Q: What does r2SCAN give for monoclinic Sn7Pd5 [C2]?
A: The resistivity times mean free path along worst axis is 35.9 ×10⁻¹⁶ Ω m².

Q: What does r2SCAN+rVV10 give for C18H42N4O4 [P-1]?
A: The electron density of states mass is 4.2 m_e, the effective density of conduction states at 300 K is 2.2e+20 per cm³, the distance to the next conduction band is 0.16 eV, the hole mass is 44 m_e, the hole density of states mass is 18 m_e and the effective density of valence states at 300 K is 1.9e+21 per cm³.

Task: estimate the HSE06 result for triclinic C19H11NO3 [P-1].
Answer: calculated least direct gap 2.90 eV and calculated band gap with spin-orbit coupling 2.83 eV

Q: What does r2SCAN give for orthorhombic cobalt phosphosulfide [Pmn21]?
A: The shear modulus is 127 GPa, the Young's modulus is 300 GPa, the Poisson ratio is 0.18, the density is 5.02 g/cm³, the hydrostatic bulk modulus is 158 GPa and the universal anisotropy index is 0.34.
Measurements on CoPS (pyrite-type derivative, tetragonal) find a density of 5.08 g/cm³ (298 K, X-ray density).

Q: What does r2SCAN give for tetragonal Al2Fe6C [P4/mmm]?
A: The elastic constant (C11) is 285 GPa, the elastic constant (C12) is 89.2 GPa, the elastic constant (C13) is 117 GPa, the elastic constant (C33) is 217 GPa, the elastic constant (C44) is 118 GPa and the elastic constant (C66) is 36.3 GPa.

Task: estimate the r2SCAN+rVV10 result for monoclinic N2H10P2O8 [P21/c].
Answer: mean Bader charge (N) -0.83 e, mean Bader charge (H) 0.60 e, mean Bader charge (P) 3.87 e and mean Bader charge (O) -1.50 e

Task: estimate the r2SCAN result for rhombohedral Sn2Au4MgLa [R-3m].
Answer: volume 21.6 Å³/atom

Task: estimate the r2SCAN+rVV10 result for monoclinic Ru2Cs3As3 [P21/m].
Answer: nearest neighbours (Ru–As) 2.36 Å and nearest neighbours (Cs–As) 3.38 Å

Task: estimate the r2SCAN+rVV10 result for orthorhombic Zn3Cs2GeAs4 [C222].
Answer: permittivity at 633 nm (ε1) 12 and permittivity at 633 nm (ε2) 2.0

Q: What does r2SCAN+rVV10 give for rhombohedral SnAgNa2Cl6 [R3]?
A: The absorption of a small sphere in water (400 to 700 nm) is 4.2 μm²/μm³ and the absorption of a small sphere in water (700 to 1350 nm) is 2.1 μm²/μm³.

Task: estimate the r2SCAN+rVV10 result for triclinic C20H24Cl4N2O4Pd [P-1].
Answer: distance to the next valence band 0.01 eV

Q: What does r2SCAN give for tetragonal SnZn4Au5 [P4/mmm]?
A: The states at Fermi level with spin-orbit coupling is 0.27 per eV per atom.